Simulation summary

| compound | symmetry | case | theory | result |
|---|---|---|---|---|
| tetradymite (Bi2Te2S) | R-3m | scheme: MBD-FI, parts: layers | HSE06+TS (on r2SCAN+rVV10's structures) | exfoliation energy per unit area (HSE06+TS-vdW) 15.6 meV/Å² |
| SnGeO4 | I41md | - | HSE06 with spin-orbit coupling where it matters, over all directions | electron band mass 0.25 mₑ |